At the hybrid DFT (HSE06) level, a Ti–O defect pair (Ti_Al–O_N) in wurtzite aluminium nitride (No. 186) (charge 0, spin 1, about Cs symmetry, nucleus: Al with 4 N at 1.84 to 1.90 Å, 3.16 Å from the atom with the most spin, mean of 2 alike) (remark: the isotropic part lacks core polarization) shows a smallest-magnitude principal value of the ²⁷Al hyperfine tensor of 10.9 MHz, an intermediate-magnitude principal value of the ²⁷Al hyperfine tensor of 11.3 MHz and a largest-magnitude principal component of A(²⁷Al) of 13.8 MHz.
At the hybrid DFT (HSE06) level, Pd on the Al site (Pd_Al) in corundum (aluminium oxide) (charge -1, spin 1, about C3 symmetry, nucleus: Al with 6 O at 1.84 to 2.01 Å, 2.8 Å from the atom with the most spin, mean of 3 alike) (remark: the isotropic part lacks core polarization) shows a smallest-magnitude principal value of the ²⁷Al hyperfine tensor of -1.46 MHz, an intermediate-magnitude principal value of the ²⁷Al hyperfine tensor of -3.40 MHz and a largest-magnitude principal component of A(²⁷Al) of -3.56 MHz.